First-principles data

derived from AMSET without the carriers' screening of phonons (r2SCAN's bands fitted to HSE06's, with spin-orbit coupling), and from the phonons' Boltzmann equation (r2SCAN+rVV10) predicts that B1 MgS has a peak p-type ZT at 900 K with the lattice thermal conductivity scaled from 300 K of 0.234.

derived from AMSET without the carriers' screening of phonons (r2SCAN's bands fitted to HSE06's, with spin-orbit coupling), and from the phonons' Boltzmann equation (r2SCAN) predicts that ordered Cd0.5Zn0.5GeP2 in I-4 has a peak p-type ZT at 900 K with the lattice thermal conductivity scaled from 300 K of 0.65.